ScBiSe3 (R3m), Ti substituting for Sc, 14.3% Ti / r2SCAN+D3(BJ) / a: 3.971 Å / length of lattice vector c: 28.70 Å / ⟨d⟩ from the doped site to its 6 NNs: 2.674 Å / relative change in volume per atom: -0.724 %
NpP (Fm-3m), Ta substituting for Np, 1 in 16 / DFT (PBEsol) / substitution energy: -0.31 eV
ThSi2-type YSi2 (I41/amd), Gd substituting for Y, 1 in 10 / PBEsol+SOC / electronic density of states near the Fermi level (within about 0.4 eV): 0.459 states/eV per atom / net spin magnetic moment per cell: 6.7 μB / largest local spin magnetic moment μ_spin: 6.677 μB / magnitude of the largest atomic orbital magnetic moment: 0.092 μB
NiO (Fm-3m) / DFT (PBEsol) (remark: not the ground state; doubtful) / near-EF spin polarization: -20.06 %
GaCu2NiSc4 (No. 166), (11-20) slab, d_slab = 11.4 Å / PET-OMat-S (machine-learned potential) / specific surface energy: 1.17 J m⁻²
Na2KAsI6 (No. 146), neutral K-on-Na antisite (K_Na) (site 2 of 2), 40-atom simulation cell, with respect to the elemental phases / PET-OMat-S (machine-learned potential) / formation enthalpy: -0.39 eV
ZrCu2S3 (No. 11), freestanding sheet, layer number N = 1 / BEEF-vdW (remark: doubtful: it includes the strain energy of another functional's geometry) / formation energy: -0.81 eV per atom
SnPt3Sr2 (No. 166), Na at the Sr position (Na_Sr), 1/8 substitution / MS2 (remark: doubtful: it includes the strain energy of another functional's geometry) / substitution energy: 0.81 eV